Cu6GaSn [No. 187]; r2SCAN; modulus of elasticity in shear: 49.4 GPa; modulus of elasticity in tension: 132 GPa; Poisson's ratio: 0.34; mass per unit volume: 9.01 g/cm³; hydrostatic bulk modulus: 135 GPa; universal elastic anisotropy (AU): 0.11